DFT results

One NO molecule in amorphous As2Se3 (at one cell's bottleneck, centred 2.6 Å from the nearest atom of the undisturbed glass, closest contact N to As 2.49 Å) was studied in r²SCAN+rVV10 (remark: a learned potential made the glass; the search can miss sites where the gas takes an electron or reacts; the gas only turns or shifts at the saddle; the barrier is only a lower bound for its path), where its distance covered in the barrier-crossing hop equals 0.3 Å, its maximum net displacement of a glass atom in the jump over the barrier equals 0.4 Å, its saddle-point energy of that single hop relative to its higher-energy endpoint (lower-precision settings) equals 0.26 eV and its migration energy Em for that individual jump from its deeper side, computed with coarser settings equals 0.37 eV.

Within r²SCAN+rVV10, one triplet O2 molecule in borosilicate glass with four B to 15 Si (modelled as Si30B8O72) (at one cell's bottleneck, in a ring of 7 Si, 3 B and 10 O atoms, centred 2.49 Å from the nearest atom of the undisturbed glass, closest contact O to O 2.65 Å) (remark: the glass is a bond-switching model; the search can miss sites where the gas takes an electron or reacts) is found to have a distance covered in the barrier-crossing hop of 5.1 Å, a maximum net displacement of a glass atom in the jump over the barrier of 0.1 Å, a saddle-point energy of that single hop relative to its higher-energy endpoint (lower-precision settings) of 0.34 eV and a migration energy Em for that individual jump from its deeper side, computed with coarser settings of 0.40 eV.

Within r²SCAN+rVV10, one Ar atom in a-Ta3N5 (at one cell's bottleneck, in a ring of 5 Ta and 5 N atoms, centred 1.68 Å from the nearest atom of the undisturbed glass, closest contact Ar to N 2.50 Å) (remark: a learned potential made the glass; bonds of the glass change; a lower path may be missing) is found to have a distance covered in the barrier-crossing hop of 2.5 Å, a maximum net displacement of a glass atom in the jump over the barrier of 0.6 Å, a saddle-point energy of that single hop relative to its higher-energy endpoint (lower-precision settings) of 0.49 eV and a migration energy Em for that individual jump from its deeper side, computed with coarser settings of 0.66 eV.

Within r²SCAN+rVV10, one H2O molecule in a-Nb2O5 (at one supercell's bottleneck, with a closest H–O contact of 1.69 Å and its centre 1.93 Å from the nearest atom of the empty host) (remark: a learned potential made the glass; for the intact gas, which may also react with the glass) is found to have a distance covered in the barrier-crossing hop of 0.7 Å, a maximum net displacement of a glass atom in the jump over the barrier of 0.2 Å, a saddle-point energy of that single hop relative to its higher-energy endpoint (lower-precision settings) of 0.04 eV and a migration energy Em for that individual jump from its deeper side, computed with coarser settings of 0.05 eV.

One Kr atom in a-TiSi2O6 (at one cell's bottleneck, in a ring of 3 Ti, 4 Si and 7 O atoms, centred 2.19 Å from the nearest atom of the undisturbed glass, closest contact Kr to O 2.66 Å) was studied in r²SCAN+rVV10 (remark: a learned potential made the glass), where its distance covered in the barrier-crossing hop equals 6.5 Å, its maximum net displacement of a glass atom in the jump over the barrier equals 0.8 Å, its saddle-point energy of that single hop relative to its higher-energy endpoint (lower-precision settings) equals 1.36 eV and its migration energy Em for that individual jump from its deeper side, computed with coarser settings equals 1.58 eV.

Within r²SCAN+rVV10, one HF molecule in a-GeS2 (at one supercell's bottleneck, with a closest H–S contact of 2.42 Å and its centre 2.71 Å from the nearest atom of the empty host) (remark: a learned potential made the glass) is found to have a distance covered in the barrier-crossing hop of 2.8 Å, a maximum net displacement of a glass atom in the jump over the barrier of 0.9 Å, a saddle-point energy of that single hop relative to its higher-energy endpoint (lower-precision settings) of 0.13 eV and a migration energy Em for that individual jump from its deeper side, computed with coarser settings of 0.14 eV.